1. gaseous CdF2, name: cadmium difluoride: ωB97X-D3(BJ) Hirshfeld charge on Cd 0.78 e, charge on each fluorine atom by Hirshfeld partitioning -0.39 e
2. gaseous CdCl, name: cadmium monochloride: ωB97X-D3(BJ) Hirshfeld charge on Cd 0.38 e, Hirshfeld charge on Cl -0.38 e, Hirshfeld spin population ρ_spin(Cd) 0.84, Hirshfeld spin population ρ_spin(Cl) 0.16
3. gaseous CdBr⁻, singlet, anion of: cadmium monobromide: ωB97X-D3(BJ) Hirshfeld charge on Cd -0.30 e, Hirshfeld charge on Br -0.70 e